Calculated properties

According to HSE06 ΔSCF on r2SCAN geometries, a Ga atom (with a share of the trapped electrons; neighbours O at 1.88, 1.92 and 1.95 Å; nearest metal Zn at 2.44 Å; 4.25 Å from the defect) at an O vacancy holding one H (charge -1; as H on metal; the missing O was bonded to 2 In and 1 Zn; nearest metals In at 2.0 Å, In at 2.1 Å, Zn at 2.7 Å, Zn at 3.5 Å and In at 3.6 Å) in amorphous InGaZnO4 of low density (5.53 g/cm³) (remark: not checked against measurements; a learned potential made the glass; it may ionize in a larger cell; metals trap two of the electrons, and in HSE06 such forms are almost never as stable as charge +1; without the cell's charged background, about 0.2 eV higher per unit of positive charge) has a Ga 2p BE shift vs. mean Ga BE of the defect-free film of -1.08 eV.